| Crystal | Symmetry | Method | Calculated band gap [eV] |
|---|---|---|---|
| tetragonal Ag2UF8 | I4/mmm, no. 139 | LDA+U+SOC | 0.6 |
| monoclinic Cd2Zn4S2TeSe3 | Cm, no. 8 | r2SCANh | 1.8 |